DFT results

| compound | space group | system | theory | remark | result |
|---|---|---|---|---|---|
| GaAs | - | pair made of a gallium-on-arsenic antisite and a gallium-on-arsenic antisite (GaAs–GaAs), charge +1, spin 1/2, about Cs symmetry, nucleus: Ga with 4 Ga at 2.56 to 2.91 Å, part of the defect and with the most spin | PBEsol on HSE06 geometries | the ground state is unsure | Voronoi spin population of the atom 0.186 electrons |
| alpha-Al2O3 | R-3c | C on Al's site next to Si on Al's site, charge -1, spin 1/2, about C1 symmetry, nucleus: Si with 3 O at 1.61 to 1.63 Å and 1 C at 1.79 Å, part of the defect, 1.79 Å from the atom with the most spin | r2SCAN on HSE06 geometries | - | Voronoi spin population of the atom 0.003 electrons |
| zinc-blende GaP | F-43m | O on P's site next to Te on P's site, charge +1, spin 1/2, about C1 symmetry, nucleus: Ga with 1 O at 1.95 Å, 2 P at 2.34 to 2.37 Å and 1 Te at 2.67 Å, 3.76 Å from the atom with the most spin | PBEsol on HSE06 geometries | this charge is never the stable one | Voronoi spin population of the atom 0.043 electrons |
| sinoite (Si2N2O) | - | bismuth dopant on a silicon site (BiSi), charge -2, spin 1/2, about C1 symmetry, nucleus: Si with 1 O at 1.63 Å and 3 N at 1.64 to 1.79 Å, 2.95 Å from the atom with the most spin | DD-PBE0 on HSE06 geometries | this charge is never the stable one | Voronoi spin population of the atom 0.007 electrons |
| monoclinic HfO2 | P21/c | Lu on Hf's site next to a vacancy of O, charge 0, spin 1/2, on the O site with 3 Hf at a mean 2.08 Å, about C1 symmetry, nucleus: Lu with 6 O at 2.13 to 2.27 Å, part of the defect, 4.05 Å from the atom with the most spin | DFT-HSE06 | - | Voronoi spin population of the atom 0.155 electrons; Ns↑ − Ns↓ in the atom's PAW sphere 0.009 electrons; atomic p spin population ρp (PAW sphere) 0.009 electrons; d-orbital spin population in the atom's PAW sphere 0.038 electrons; f-orbital spin population in the atom's PAW sphere 0.004 electrons |
| 4H-SiC | P6_3mc, no. 186 | pair made of a sulfur dopant on a carbon site and a sulfur dopant on a carbon site (SC–SC), 4H polytype, charge +1, spin 1/2, on the hexagonal site of C and the quasi-cubic site of C, about Cs symmetry, nucleus: Si with 4 C at 1.88 to 1.89 Å, 2.71 Å from the atom with the most spin | PBEsol on HSE06 geometries | - | Voronoi spin population of the atom 0.046 electrons |
| tetragonal TiSrO3 | I4/mcm, no. 140 | technetium dopant on a titanium site (TcTi), charge +1, spin 1, about C1 symmetry, nucleus: Ti with 6 O at 1.89 to 2.01 Å, 3.91 Å from the atom with the most spin | DFT-HSE06 | some of the distortion may be the host's own | Voronoi spin population of the atom 0.012 electrons; d-orbital spin population in the atom's PAW sphere 0.012 electrons |
| hexagonal La2O3 | P-3m1, no. 164 | pair made of an oxygen monovacancy and a silicon dopant on a lanthanum site (VO–SiLa), charge 0, spin 1/2, on the O site with 4 La at a mean 2.39 Å, about Cs symmetry, nucleus: La with 6 O at 2.33 to 2.83 Å, 3.87 Å from the atom with the most spin | DFT-HSE06 | this charge is never the stable one | Voronoi spin population of the atom 0.158 electrons; Ns↑ − Ns↓ in the atom's PAW sphere 0.004 electrons; atomic p spin population ρp (PAW sphere) 0.005 electrons; d-orbital spin population in the atom's PAW sphere 0.056 electrons; f-orbital spin population in the atom's PAW sphere 0.007 electrons |